Computed values

- BaPbZr2O6 (Amm2): DFT (PBEsol) V/N 14.5 A^3/atom